Calculated properties

Q: What does PBEsol ΔSCF on r²SCAN geometries give for a Ge-for-Cd substitution (Ge_Cd) in cadmium telluride (CdTe) (charge 0, atom: Te with 3 Cd at 2.84 Å and 1 Ge at 2.89 Å, 2.9 Å from the defect) (remark: such values missed their lab check, which had only other elements)?
A: The core-level Te 3d binding-energy shift (relative to the perfect crystal) is -0.09 eV.